r2SCAN+U predicts that Cu7Cr8SnO32 (P-1) has a bulk modulus B_0 of 55 GPa.
G0W0 with spin-orbit coupling predicts that Ba5Ge2N6 (P212121) has a computed band gap of 2.67 eV.
TASK gives CaGa4O7 (C2/c) a computed difference between the minimum direct gap and the fundamental gap with the TASK functional of 0.00 eV.
r2SCAN predicts that the (001) Gd4Ni3C5 surface (C2/m) (remark: on (001), with the saddle 0.08 eV below the gas) has an E_a(H2(g) dissociative adsorption, r2SCAN) of 0 eV.
r2SCAN predicts that the (170) surface of LaNiAg (Cmcm) (no spin) has a work function φ of 3.25 eV.
r2SCAN+rVV10 gives the (20-3) surface of Cu2ZnSiSe2S2 (P1) an E_vac − E_VBM (semilocal DFT) of 5.44 eV and an electron affinity E_ea calculated with a semilocal XC functional of 3.87 eV.
HSE06 gives TiTaN3 (P21/c) a computed band gap of 0.00 eV.
r2SCAN gives HoRh6GeSi3 (P-6m2) a cell volume per atom of 14.6 A^3/atom.